{"formula": "zircon-type ScAsO₄", "sg": "No. 141", "case": "N replacing O (N_O)", "xc": "r²SCAN with HSE06 band edges", "remark": "further charges may be stable", "E(0/1-) - E_VBM [eV]": 2.67, "E_CBM - E(0/1-) [eV]": 3.33}
{"formula": "CaCuSF", "sg": "P4/nmm", "case": "F on S's site", "xc": "HSE", "remark": "further charges may be stable", "E(1+/1-) - E_VBM [eV]": 1.38, "E_CBM - E(1+/1-) [eV]": 1.51}
{"formula": "monoclinic ordered Cd₀.₅Zn₀.₅Te", "sg": "No. 8", "case": "Te-on-Zn antisite (Te_Zn), site 2a at 0.49 0 0.49", "xc": "HSE", "E(1-/2-) - E_VBM [eV]": 1.47, "E_CBM - E(1-/2-) [eV]": 0.36}
{"formula": "MgZn2S3", "sg": "Imm2", "case": "S on Zn's site", "xc": "r²SCAN with HSE06 band edges", "E(1-/2-) - E_VBM [eV]": 2.68, "E_CBM - E(1-/2-) [eV]": 1.01}